Simulation summary

Rb3BAs2 (space group No. 15), +3.6% shear strain between [001] and [010] by DFT (LDA) -> energy relative to the unstrained cell 1.070 meV/atom, shear stress 0.298 GPa
NaCl-type SnSe, -3% uniaxial strain along [111] by DFT-HSE06 -> energy relative to the unstrained cell 3.738 meV/atom, uniaxial stress, positive in tension -1.461 GPa
4H-Ag, -1% biaxial strain in the (0001) plane by PET-OMAD-S (machine-learned potential) -> energy relative to the unstrained cell 2.285 meV/atom, mean in-plane stress, positive in tension -2.281 GPa
FeSeS (space group Pmn21), +0.75% shear strain between [010] and [001] by vdW-DF-C09 -> energy relative to the unstrained cell 0.350 meV/atom, shear stress 0.994 GPa
Mg3CdTe4 (space group No. 215), -0.5% uniaxial strain along [111] by DFT-r2SCAN -> energy relative to the unstrained cell 0.147 meV/atom, uniaxial stress, positive in tension -0.245 GPa
InGa2N2As (space group P3m1), +3.6% biaxial strain in the (10-10) plane, other dimensions held by SevenNet-l3i5 (machine-learned potential) -> energy relative to the unstrained cell 26.75 meV/atom, mean in-plane stress, positive in tension 6.520 GPa
BaRuAs (space group No. 129), +2% biaxial strain in the (001) plane by PET-OMat-S (machine-learned potential) -> energy relative to the unstrained cell 8.818 meV/atom, mean in-plane stress, positive in tension 2.434 GPa
Ba3In2O6 (space group No. 139), -2% biaxial strain in the (110) plane by DFT-r2SCAN -> energy relative to the unstrained cell 9.051 meV/atom, mean in-plane stress, positive in tension -4.293 GPa